Calculated properties

GaN, Ca-F pair (Ca_Ga–Fᵢ), charge -1, spin 1/2, about C1 symmetry, nucleus: Ga with 4 N at 1.95 to 2.04 Å and 1 F at 2.00 Å, 2.04 Å from the atom with the most spin
functional: r2SCAN on HSE06 geometries
remark: the isotropic part lacks core polarization; in a test radical the isotropic part was over 25% off the all-electron value
isotropic hf interaction constant a of ⁶⁹Ga: -55.1 MHz
Ga-69 dipolar hyperfine constant A_dip (A∥ = A_iso + 2A_dip): -1.71 MHz

monoclinic Ga₂O₃, Li-Zn pair (Li_Ga–Zn_Ga), charge 0, spin 1/2, on the Ga site with 4 O at a mean 1.84 Å and the Ga site with 4 O at a mean 1.84 Å, about C1 symmetry, nucleus: Ga with 4 O at 1.83 to 1.86 Å, 3.2 Å from the atom with the most spin
functional: PBEsol on HSE06 geometries
remark: the isotropic part lacks core polarization
isotropic hf interaction constant a of ⁶⁹Ga: -40.3 MHz
Ga-69 dipolar hyperfine constant A_dip (A∥ = A_iso + 2A_dip): 0.89 MHz